{"compound": "HfTaAs", "space_group": "Pnma, No. 62", "method": "r2SCAN meta-GGA", "surface energy of the most stable facet and termination [J/m2]": 1.61}
{"compound": "TiNi3Al2", "space_group": "P-3m1, No. 164", "method": "r2SCAN+rVV10", "elongation ratio of the Wulff shape": 1, "particle flatness (Wulff model)": 1.02, "surface energy weighted by Wulff facet area fractions [J/m2]": 2.14, "energy of formation of a 5 nm nanocrystal [eV/atom]": -0.420}
{"compound": "La8P4Se3", "space_group": "C2/m, No. 12", "system": "(20-1) slab", "method": "the study of adsorption in HSE06 (starting from r2SCAN's structures)", "E_ads(H) from HSE06 [eV]": -0.79}
{"compound": "MgP4 (magnesium tetraphosphide)", "space_group": "P21/c, No. 14", "system": "(100) slab", "method": "the study of adsorption in HSE06 (starting from r2SCAN+rVV10's structures)", "energy of adsorption of CO from the Heyd–Scuseria–Ernzerhof (HSE06) functional [eV]": -0.37}
{"compound": "Ba2CaO3", "space_group": "P-3m1, No. 164", "system": "Cu interstitial defect", "method": "a hydrogen-like model (on r2SCAN's band mass)", "remark": "a hydrogen-like estimate", "depth of the donor charge transition level from the CBM [eV]": 0.01}
{"compound": "Ni2CoV3(PO4)6", "space_group": "R3, No. 146", "method": "r2SCAN+U", "bulk modulus B0 [GPa]": 146}
{"compound": "Ag8Hg4Sn3MoSe16", "space_group": "Cm, No. 8", "system": "(10-1) slab", "method": "r2SCAN+rVV10", "γ_surf [J/m2]": 0.34}
{"compound": "Zr2InN MAX phase", "method": "DFT-LDA", "D_calc [g cm⁻³]": 7.76, "decomposition energy (negative if stable) [meV per atom]": -28, "DOS at EF [per eV per atom]": 0.39, "experiment": "density = 7.53 g/cm³ (hexagonal, X-ray density)"}